Computed values

Within LC-ωPBE-D3(BJ)/SMD//B3LYP-D4, H2O2-mediated Si–O bond scission in the SiO2 model cluster Si(OH)3-OSiH3 in water without cleavage of the etchant's O–O bond (3 additional explicit water molecules, 1 M etchant, associative mechanism) (remark: this method missed its lab check) is found to have a Δ‡G at 25 °C (greatest increase from the reactants or any preceding local minimum) of 97.7 kJ/mol and a log10(k_Eyring/s⁻¹) per bond at 25 °C with 1 mol/L etchant of -4.3.

H_i in a-In-Ga-Zn-O (In:Ga:Zn = 1:1:4) (simulation cell of 156 atoms, sample ID 5, Fermi level at the conduction band bottom, energies vs. ½H2) was studied in DD-PBE0 (remark: a learned potential made the glass; the activation energy is too high, to judge by measurements), where its E_form,min + E_mig (long-range), charge +1 equals 0.88 eV.

Within HSE06-D3(BJ)//r²SCAN+rVV10, the reaction C-H* + MoO2Cl2 → C-MoO2Cl* + HCl (ligand exchange on a hydrogen-ended surface) on diamond(111), with one H on each top C atom (0.88 nm² cell) (remark: not checked against measurements) is found to have a ΔETS with reactants at infinite separation as reference of 3.22 eV and an Eb,rev referenced to the adsorbed products of 2.15 eV.

Within ωB97M-V//ωB97X-D3(BJ), gaseous GeHMe (name: hydrido(methyl)germanium) is found to have a spin multiplicity of the lowest electronic state of 1.